Computed values

PBE0@PBE predicts that RbH<sub>8</sub>InN<sub>4</sub> [P4/n, no. 85] has a computed smallest direct gap of 4.776 eV.